DFT results

Formula & Symmetry & System & Method & Remark & Result & experiment \\
\hline
NaAgIn2S4 & I-4 & - & r²SCAN+rVV10 & - & volume per atom 25 Å3/atom & - \\
Mg$_{3}$O$_{4}$Zn & No. 166 & - & HSE06+BSE & - & ground-state direct-exciton binding energy 0.694 eV; RI at 589 nm (incl. excitons) 1.832 & - \\
PdV$_{5}$ & No. 65 & at 1.5 GPa & rev-vdW-DF2 & - & near-Fermi-level density of states (DOS, window half-width ≈ 0.2 eV) 0.918 states/eV per atom & - \\
In$_{2}$MnZr$_{6}$ & No. 189 & - & SevenNet-l3i5 (machine-learned potential) & without LO-TO splitting & top zone-centre optical mode 161 1/cm & - \\
alpha-PbO2-type O$_{2}$Sn & No. 60 & - & BLYP & doubtful & low-frequency dielectric constant 14 & O2Sn (cassiterite, P42/mnm): static permittivity 14 (natural mineral grains) \\
CHf$_{2}$N$_{2}$Zr & No. 156 & - & DFT (PBEsol) & - & near-Fermi-level density of states (DOS, window half-width ≈ 0.2 eV) 0.272 states/eV per atom & - \\
AuHf$_{5}$ & No. 123 & - & MACE-MPA-0 (machine-learned potential) & - & c$_{44}$ 63.57 GPa; Poisson's ratio (Voigt–Reuss–Hill average) 0.342; longitudinal sound velocity v$_{l}$ (polycrystalline) 3.548 km/s; polycrystalline shear wave velocity 1.739 km/s; Debye temperature Θ$_{D}$ from the average sound velocity 209.7 K & - \\
HfPd$_{8}$Zr$_{3}$ & No. 71 & - & hybrid DFT (HSE06) & - & volume per atom 17 Å3/atom & - \\
FeHfInIr & No. 216 & +2.4% biaxial strain in the (110) plane, other dimensions held & hybrid DFT (HSE06) & doubtful & computed VBM–CBM gap 0.7 eV & - \\
AlMnSn & No. 107 & - & LDA (VWN) & doubtful: the gap is so narrow that the bands may be inverted & electron effective mass m* 0.92 m₀ & - \\
CuInZr & No. 186 & - & mBEEF & - & volume per atom 19 Å3/atom & - \\
GeS$_{2}$ & No. 122 & - & PBEsol on HSE06 bands with spin–orbit coupling & - & electron mobility averaged over all directions at 300 K 15.87 cm²/(V s); μ$_{e}$,ab (300 K) 13.36 cm²/(V s); electron mobility (∥ c, 300 K) 20.90 cm²/(V s); μ$_{h}$ (300 K, directional average) 31.56 cm²/(V s); hole drift mobility μ$_{p}$ (⊥ c, T = 300 K) 27.04 cm²/(V s); μ$_{h}$ (∥ c, 300 K) 40.59 cm²/(V s) & - \\
Ba$_{3}$Lu$_{4}$O$_{9}$ & No. 155 & +1% biaxial strain in the (0001) plane & DFT (r2SCAN) & - & lowest ω$_{opt}$(Γ) (< 0 if imaginary) 25.53 1/cm; mean high-frequency relative permittivity 4.007; long-wavelength refractive index n$_{∞}$ averaged over polarisation directions 2.002; birefringence (n$_{e}$ − n$_{o}$) 0.035 & - \\
Pb$_{3}$Se$_{4}$Sr & No. 65 & - & hybrid DFT (HSE06) & - & a 8.779 angstrom; unit-cell parameter b 12.40 angstrom; c-axis length 4.384 angstrom; ρ 7.131 g/cm^3; ⟨d$_{NN}$⟩ 3.100 angstrom & - \\
tetragonal S$_{2}$Si & No. 122 & -1.6% biaxial strain in the (100) plane & SG4 & - & elastic strain energy 2.741 meV per atom; mean in-plane stress σ$_{∥}$ (positive = tensile) -1.220 GPa & - \\
CHfN$_{3}$Nb$_{3}$ & No. 221 & - & hybrid DFT (HSE06) & doubtful: it includes the strain energy of another functional's geometry & E$_{f}$ -1.2 eV/atom & - \\
Au$_{2}$Ga$_{2}$Zn & No. 164 & - & DFT (LDA) & doubtful: it includes the strain energy of another functional's geometry & E$_{f}$ -0.2 eV/atom & - \\
NiRu$_{2}$Sc$_{3}$ & No. 65 & - & rev-vdW-DF2 & doubtful: it includes the strain energy of another functional's geometry & E$_{f}$ -0.6 eV/atom & - \\
Bi$_{2}$Cl$_{2}$STe & No. 156 & +1% uniaxial strain along [0001] & HSE06+D3 & without LO-TO splitting & top zone-centre optical mode 253 1/cm & - \\
CaAg2S4 & I41/a & - & WC & - & computed VBM–CBM gap 0.0 eV & - \\
C$_{3}$HfMoTi & No. 44 & - & PET-OMAD-S (machine-learned potential) & without LO-TO splitting & top zone-centre optical mode 671 1/cm & - \\
AlSnY & No. 187 & - & hybrid DFT (HSE06) & - & E$_{f}$ -0.5 eV/atom & - \\
V2Ni & Fmmm & -1% biaxial strain in the (010) plane & hybrid DFT (HSE06) & - & volume per atom 12 Å3/atom & - \\
AsMgTe & No. 31 & - & hybrid DFT (HSE06) & - & computed VBM–CBM gap 0.0 eV & - \\